Calculated properties

formula  space group  system  measured  method  remark  result
Ni6In2N  Fm-3m  neutral In vacancy, 36-atom cell, from the pure elements  -  r2SCAN+rVV10  -  defect formation enthalpy ΔHf 2.15 eV
tetragonal YAgS2  P-421m, #113  -  -  optB86b-vdW  -  mh* (harmonic average over directions) 0.670 mₑ
Sn4GeS5Se5  -  sheet  -  HSEsol  doubtful  electron affinity (EA) 5.52 eV
V6RuPd  Pm-3  neutral Pd vacancy, 32-atom cell  -  WC  -  density of electronic states g(E) within roughly 0.4 eV on either side of the Fermi level 1.081 states/eV per atom
monoclinic MgLa2TiO6  P21/c, #14  Br incorporated on the O sublattice (Br_O) (site 3 of 3), on 1 of 24 sublattice sites  -  SCAN+rVV10  doubtful  net spin magnetic moment per cell 0.241 Bohr magnetons; largest on-site spin moment 0.292 Bohr magnetons
cubic MgGa3  Pm-3m, #221  neutral missing Mg atom (v_Mg), periodic cell with 32 atoms  -  r²SCAN  doubtful  density of electronic states g(E) within roughly 0.4 eV on either side of the Fermi level 0.393 states/eV per atom
rhombohedral Co3Cu2Al2  R3m, #160  -  -  optB88-vdW  -  density of electronic states g(E) within roughly 0.4 eV on either side of the Fermi level 0.850 states/eV per atom; spin polarisation in the vicinity of the Fermi level -46.70 %; largest on-site spin moment 1.639 Bohr magnetons
tetragonal Ir4RhAl5  P4/mmm, #123  (1 1 0) face, film thickness 4.2 Å  -  rMS-RPBEl  -  calculated band gap 0.00 eV
hexagonal TaV3Te8  P-6m2, #187  Se incorporated on the Te sublattice (Se_Te) (site 4 of 4), on 1 of 24 sublattice sites  -  HSE06+D3(BJ)  -  density of electronic states g(E) within roughly 0.4 eV on either side of the Fermi level 0.288 states/eV per atom; spin polarisation in the vicinity of the Fermi level 18.32 %; net spin magnetic moment per cell 12.94 Bohr magnetons; largest on-site spin moment 1.624 Bohr magnetons
KCuTe  P63/mmc  (11-20) surface, 6.6 Å film  -  r²SCAN  -  surface energy per unit area 0.37 J m-2
rhombohedral yttrium(III) selenide (Y2Se3)  R-3c, #167  (0001) face, film thickness 9.6 Å  -  DFT-LDA  -  ionization energy 6.88 eV
hexagonal Ca3Pt2In3  P-62m, #189  (10-10) face, film thickness 6.4 Å  -  GGA-PBEsol  -  WF 3.02 eV
rhombohedral Na2AgSbBr6  R3, #146  I incorporated on the Br sublattice (I_Br) (site 1 of 2), on 1 of 24 sublattice sites  -  DD-RSH-CAM  -  calculated maximum bandgap in the neighbourhood of the Fermi energy 3.568 eV; calculated HOMO-LUMO gap 3.568 eV
tetragonal Ta2AuAl  P4mm, #99  -  -  EAM (force field)  doubtful: it relaxed to a cell whose proportions differ from the given one's by over 8%  volume 17.6 A^3/atom
RuSn2  I4/mcm  -  -  r²SCAN  -  density of electronic states g(E) within roughly 0.4 eV on either side of the Fermi level 0.609 states/eV per atom
orthorhombic Bi2GeO5  Cmc21, #36  -  Bi2GeO5 (orthorhombic, Cmc21): optical gap = 3.35 eV (powder, nanostructure, from absorption edge near 370 nm, nanosheet microflowers, UV-vis diffuse reflectance)  GW (G0W0 from HSE06)  -  calculated band gap 4.09 eV
NiAu  -  (001) film, ≈14-Å-thick layer  -  optB86b-vdW  -  density of electronic states g(E) within roughly 0.2 eV on either side of the Fermi level 1.079 states/eV per atom; spin polarisation in the vicinity of the Fermi level -60.64 %; largest on-site spin moment 0.487 Bohr magnetons
monoclinic V2CuGa  P21/m, #11  (0 1 0) face, film thickness 6.2 Å  -  HSE  -  density of electronic states g(E) within roughly 0.2 eV on either side of the Fermi level 0.496 states/eV per atom
MgHf3N  Cmcm  -  -  r²SCAN  -  density of electronic states g(E) within roughly 0.2 eV on either side of the Fermi level 0.547 states/eV per atom
cubic V3Ir  Fm-3m, #225  -  -  HISS+SOC  -  density of electronic states g(E) within roughly 0.2 eV on either side of the Fermi level 0.257 states/eV per atom; Fermi-surface average of vF 3.053 10⁵ m/s
tetragonal ScNb2Si2  P4/mbm, #127  neutral Nb antisite on the Sc site (Nb_Sc), periodic cell with 30 atoms  -  r2SCAN+D3(BJ)+SOC  doubtful  density of electronic states g(E) within roughly 0.4 eV on either side of the Fermi level 0.390 states/eV per atom
triclinic ZrPdZn11  P-1, #2  neutral missing Zn atom (v_Zn) (next to 10 Zn), periodic cell with 26 atoms  -  r²SCAN  -  mean radial shift ⟨Δr⟩ of the defect's first neighbours (negative if inward) -0.097 Å; maximum host-atom displacement Δr_max 0.179 Å
orthorhombic CaLa5Au6  Immm, #71  (1 0 0) face, film thickness 7.9 Å  -  HSE  -  density of electronic states g(E) within roughly 0.2 eV on either side of the Fermi level 0.642 states/eV per atom
tetragonal Ag2HgGeSe4  I-42m, #121  -  -  SevenNet-0 (machine-learned potential)  -  K0 45 GPa
tetragonal BaVO2H  P4/mmm, #123  neutral missing Ba atom (Va_Ba), supercell size: 30 atoms, reference: pure elements  -  GGA-PBEsol  -  defect formation enthalpy ΔHf 3.65 eV
monoclinic Hf4Ti4Al15Ga  Cm, #8  two widely spaced dopants  -  GGA-PBEsol  -  density of electronic states g(E) within roughly 0.4 eV on either side of the Fermi level 0.430 states/eV per atom; pair binding energy (negative = bound) -0.011 eV
tetragonal CaLaBi6  P4/mmm, #123  As incorporated on the Bi sublattice (As_Bi) (next to 8 Bi and 4 Ca), on 1 of 24 sublattice sites  -  HSE  doubtful: it includes the strain energy of another functional's geometry  energy of substitution 0.10 eV
Al4PAs3  I-42m  Sb substituting for P, 1 in 5  -  PBEsol+D3(BJ)  doubtful: it includes the strain energy of another functional's geometry  energy of substitution 1.16 eV
tetragonal Sc2Rh4Cu2B  I4/mmm, #139  neutral Sc antisite on the Cu site (Sc_Cu), supercell size: 36 atoms, reference: pure elements  -  HSE  doubtful: it includes the strain energy of another functional's geometry  defect formation enthalpy ΔHf -0.42 eV
monoclinic KInGe2O6  C2/c, #15  (0 0 1) face, film thickness 10.9 Å  -  DFT-LDA  doubtful: it includes the strain energy of another functional's geometry  surface energy per unit area 1.17 J m-2
tetragonal TaMo2  I4/mmm, #139  neutral Ta antisite on the Mo site (Ta_Mo), periodic cell with 27 atoms  -  r²SCAN  -  mean radial shift ⟨Δr⟩ of the defect's first neighbours (negative if inward) 0.023 Å; maximum host-atom displacement Δr_max 0.024 Å
orthorhombic Zr2Ni2In  Cmmm, #65  (1 0 0) face, film thickness 7.8 Å  -  r2SCAN+rVV10  -  WF 4.01 eV